DFT results

- Nb adatom on Al(100): r²SCAN+rVV10 (remark: the adatom is metastable, as it's lower once it enters or rearranges the surface; functionals disagree on its spin) distance to the closest Al atom at the energetically most favorable site 2.61 angstrom, Δz from the clean surface's topmost atom, at the most stable binding site 1.44 angstrom, magnitude of the adatom's Hirshfeld magnetic moment (spin only) at the lowest-energy site 1.50 μ_B